DFT results

## a-Si3N4 with an areal density of 4.3 per nm² for NH2 and 4.3 per nm² for NH, reaction [C2H3O2]* + Ru(EtCp)(NC4H4) → EtCp* + [C2H3O2]Ru(NC4H4) (Ru(EtCp)(NC4H4) = (ethylcyclopentadienyl)(pyrrolyl)ruthenium) at a full inhibitor layer of acetic acid (bound by AcOH + NH2* → C2H3O2* + NH3; 4.3 per nm²), less one molecule per cell,, A = 1.16 nm², P = 10 Pa
transition-state theory on ωB97M-V//r²SCAN+rVV10 results
remark: not checked against measurements; from a constrained structure, not a true saddle; its edge-sharing tetrahedra may be unusually reactive; one patch of a glass that a learned potential made; the slab has a lower form; with estimated vibrations
lg(k/s⁻¹) for the reaction starting from the adsorbed state, 250 °C: -39.2

## fluorinated α-Al2O3(0001), with 15.3 F per nm², reaction Al* + 3 F* + CH3CN(g) → Al vacancy + AlF3(CH3CN)(g) at a top Al atom (originally bonded to 3 O and 3 F), 1.37 nm² cell
HSE06-D3(BJ)//r²SCAN+rVV10 results
remark: not checked against measurements
overall reaction energy, normalized per atom removed: 3.17 eV

## splitting of chemisorbed SiHF3 into adsorbed SiF3 and a hydrogen adatom on Si-terminated C54-type TiSi2(111)
optB88-vdW//rev-vdW-DF2 results
remark: the same calculation in rev-vdW-DF2 missed its lab check; DFT didn't follow the whole path
transition-state energy referenced to the vapour-phase reactant: 0.06 eV

## amorphous InGaZnO4, O atom (bonded to 1 In and 2 Ga; 2.30 Å from the defect) at an O vacancy holding two H (charge 0; as two H on metals; the missing O was bonded to 3 In and 1 Ga; nearest metals Ga at 1.7 Å, In at 2.1 Å, In at 2.3 Å, In at 2.6 Å and Zn at 3.4 Å)
r²SCAN results
remark: such values missed their lab check; a learned potential made the glass
¹⁷O quadrupole coupling constant (C_Q): 6.26 MHz
asymmetry ηQ of the quadrupole coupling tensor: 0.15

## bimolecular surface reaction of MoF6 and AlH3 adsorbates to MoF5 and AlH3F adsorbates on the (110) face of molybdenum
optB88-vdW//rev-vdW-DF2 results
remark: the same calculation in rev-vdW-DF2 missed its lab check; an adsorbed state has a lower form, perhaps behind a barrier; only an estimate, as no saddle converged; a reactant or product has no intact minimum; further bonds break past the saddle
Ea relative to separately adsorbed reactants: 1.43 eV

## baddeleyite-type HfO2, S_O, 4e Wyckoff site with mixed coordination by hafnium (3) and oxygen (1), ⟨d⟩ = 2.19 Å over all neighbours
HSE06 results
remark: a further charge may be stable
most positive stable charge: 6 e

## V_O defect in amorphous In-Ga-Zn oxide, In/Ga/Zn = 10/1/1, Fermi energy at EC, chemical potential set by ½O2
HSE06 (relaxed in HSE06) results
remark: a learned potential made the glass; not checked against measurements
standard deviation across samples of the minimum formation energy plus long-range diffusion barrier, charge +2: 0.20 eV

## regular Al–O bond near the interface between amorphous In3GaZn2O8 and amorphous Al2O3 on top of it, 2.8 Å into the amorphous Al2O3 from interface 2, total charge 0, reaction: Al-O + H2 → Al-H + H-O
r²SCAN+rVV10 + transition-state theory with a kT/h prefactor results
remark: one path at one site in one model; not checked against measurements
log10 kf (kf in s⁻¹, ZPE-corrected) at 125 °C: 4.7
log10 kf (kf in s⁻¹, ZPE-corrected) at 400 °C: 8.3